With MS2, we obtain for InAlSb2 (space group P-4m2) an energy relative to the composition-weighted average of InSb and AlSb in their F-43m forms of 8.989 meV atom⁻¹.
With GGA-PBEsol, we obtain for InAl3Sb4 (space group P-43m) an energy relative to the composition-weighted average of InSb and AlSb in their F-43m forms of 5.542 meV atom⁻¹.